Simulation summary

According to r²SCAN+rVV10, AlSb$_2$Se$_2$Cl$_4$ (P$\bar{1}$) has an electron mass (at 10° from [01−1]) of 1.1 m_e, an electron mass (at 16° from [011]) of 1.3 m_e and an electron mass (at 9° from a) of 2.4 m_e. According to r²SCAN+rVV10, Rb4Ta2S11 (Pca21) has an electron mass (along c) of 1.2 m_e, an electron mass (along b) of 2.9 m_e and an electron mass (along a) of 7.0 m_e. At the r²SCAN+rVV10 level, Sm$_2$(C$_4$O$_4$)$_3$·4H$_2$O (P2$_1$/c) shows an electron mass (at 6° from c) of 1.1 m_e, an electron mass (at 6° from the normal to the bc plane) of 4.4 m_e and an electron mass (along b) of 22 m_e. According to r²SCAN, Ba4GaON3 (Pbca) has an electron mass (along a) of 0.80 m_e, an electron mass (along b) of 0.92 m_e and an electron mass (along c) of 0.97 m_e. At the r²SCAN+rVV10 level, Rb$_2$Hg$_2$CrBr$_4$ (I4/mmm) shows an electron mass (in the ab plane) of 4.1 m_e and an electron mass (along c) of 5.8 m_e. At the r²SCAN level, Li$_3$Pm$_2$SmS$_6$ (C2/m) shows an electron mass (along a) of 0.45 m_e, an electron mass (along b) of 0.45 m_e and an electron mass (normal to the ab plane) of 0.52 m_e. According to r²SCAN+rVV10, YPSe$_2$S$_2$ (P$\bar{1}$) has an electron mass (at 15° from [110]) of 0.68 m_e, an electron mass (at 18° from [1−1−1]) of 0.89 m_e and an electron mass (at 23° from c) of 2.4 m_e. At the r²SCAN+rVV10 level, KHfSe$_2$F (P2$_1$/m) shows an electron mass (along b) of 0.23 m_e and an electron mass (along c) of 4.2 m_e. At the r²SCAN level, Sr$_2$AgMoO$_6$ (P2$_1$/c) shows an electron mass (at 16° from c) of 0.79 m_e, an electron mass (along b) of 0.99 m_e and an electron mass (at 16° from the normal to the bc plane) of 1.3 m_e. According to r²SCAN, LiSr2CuN2 (P42/mnm) has an electron mass (in the ab plane) of 0.42 m_e and an electron mass (along c) of 1.1 m_e. According to r²SCAN, CaAg$_2$SnF$_8$ (P2/m) has an electron mass (at 6° from the normal to the ab plane) of 0.53 m_e, an electron mass (along b) of 0.59 m_e and an electron mass (at 6° from a) of 0.62 m_e. According to r²SCAN+rVV10, Cs$_2$TiTeS$_2$ (Cmcm) has an electron mass (along c) of 0.37 m_e, an electron mass (along b) of 13 m_e and an electron mass (along a) of 32 m_e. At the r²SCAN level, Na[B(OH)3][B3O3F2(OH)2] (P-1) shows an electron mass (at 2° from the normal to the bc plane) of 0.51 m_e, an electron mass (at 4° from b) of 0.65 m_e and an electron mass (at 7° from the normal to the ab plane) of 0.67 m_e. At the r²SCAN+rVV10 level, C10H10O4 (P-1) shows an electron mass (at 2° from b) of 1.5 m_e and an electron mass (at 17° from [1−11]) of 43 m_e. According to r²SCAN, Rb$_2$Na$_3$H$_5$ (C2/m) has an electron mass (at 10° from a) of 0.38 m_e, an electron mass (at 10° from the normal to the ab plane) of 0.78 m_e and an electron mass (along b) of 0.80 m_e. According to r²SCAN, HgCrNpO$_6$ (C2/c) has an electron mass (along b) of 1.6 m_e, an electron mass (at 29° from a) of 2.3 m_e and an electron mass (along [101]) of 12 m_e. According to r²SCAN, CaB$_4$S$_7$ (Pmn2$_1$) has an electron mass (along a) of 0.32 m_e, an electron mass (along c) of 0.96 m_e and an electron mass (along b) of 6.0 m_e. According to r²SCAN, Eu3(BO3)2F3 (C2/c) has an electron mass (at 4° from a) of 34 m_e. According to r²SCAN+rVV10, C$_{16}$H$_{14}$O$_{10}$ (P$\bar{1}$) has an electron mass (at 11° from [1−10]) of 1.1 m_e, an electron mass (at 20° from [110]) of 5.3 m_e and an electron mass (at 12° from c) of 7.5 m_e. At the r²SCAN level, BiRuSe (P21/c) shows an electron mass (along b) of 0.30 m_e, an electron mass (at 8° from [10−1]) of 0.49 m_e and an electron mass (at 8° from [101]) of 1.4 m_e. According to r²SCAN, UCuPO (P4/nmm) has an electron mass (in the ab plane) of 1.1 m_e and an electron mass (along c) of 2.7 m_e. At the r²SCAN level, Ag2Ta2O3F6 (P212121) shows an electron mass (along a) of 5.1 m_e, an electron mass (along c) of 39 m_e and an electron mass (along b) of 41 m_e. At the r²SCAN+rVV10 level, TlAgScCl$_6$ (C2) shows an electron mass (at 8° from the normal to the bc plane) of 5.7 m_e, an electron mass (along b) of 20 m_e and an electron mass (at 8° from c) of 27 m_e. At the r²SCAN+U+rVV10 level, MnZrCl$_6$ (R$\bar{3}$) shows an electron mass (in the ab plane) of 3.0 m_e and an electron mass (along c) of 7.6 m_e. At the r²SCAN+rVV10 level, CePdI6 (P-31m) shows an electron mass (along c) of 19 m_e. According to r²SCAN, K$_2$Zn$_2$MnS$_4$ (C2/m) has an electron mass (along b) of 0.85 m_e, an electron mass (at 9° from c) of 10 m_e and an electron mass (at 9° from the normal to the bc plane) of 13 m_e. At the r²SCAN level, La$_4$Ga$_2$O$_9$ (P2$_1$/c) shows an electron mass (at 2° from a) of 0.56 m_e, an electron mass (along b) of 0.57 m_e and an electron mass (at 2° from the normal to the ab plane) of 0.58 m_e. According to r²SCAN, PbAc$_2$MgO$_6$ (P2$_1$/c) has an electron mass (along b) of 0.47 m_e, an electron mass (at 4° from the normal to the ab plane) of 0.59 m_e and an electron mass (at 4° from a) of 0.62 m_e. At the r²SCAN level, Cs$_2$K$_2$B$_{10}$O$_{17}$ (C2/c) shows an electron mass (at 12° from [101]) of 0.57 m_e, an electron mass (at 26° from [10−1]) of 0.63 m_e and an electron mass (along b) of 0.66 m_e. At the r²SCAN+rVV10 level, Sr$_5$PbS$_6$ (C2/m) shows an electron mass (along [101]) of 0.44 m_e, an electron mass (along b) of 0.44 m_e and an electron mass (along [10−1]) of 0.47 m_e. At the r²SCAN level, LiTlZnS2 (I-4m2) shows an electron mass (in the ab plane) of 0.24 m_e and an electron mass (along c) of 0.82 m_e. At the r²SCAN level, AgZn$_3$InS$_5$ (P1) shows an electron mass (at 6° from a) of 0.18 m_e and an electron mass (across that direction) of 0.21 m_e.